(2×1)-reconstructed Si(100) surface with each dimer atom capped by a single H, etch step H2O2(g) → H2O (near the surface, with no covalent bond to it) + O (on a further Si and a further Si), with the surface's Si-Si parted (the first reaction of H2O2 near the Si-Si dimer bond of (*Si)2(*SiH)SiH; biaxially strained by -2%), in-plane cell area of 1.14 nm²
functional: r²SCAN+rVV10
O-O distance at the transition state (a bond that the reaction breaks): 1.76 Å
lower bound on the transition state's imaginary frequency: 407 cm-1